Computed values

1. amorphous Si₀.₇₆Al₀.₂₄O₁.₄₁₄N₀.₃₁: r²SCAN+rVV10 (remark: a learned potential made the glass; this method failed its lab check; its conductivities tend to be low) AF thermal conductivity at 600 K 1.25 W/m-K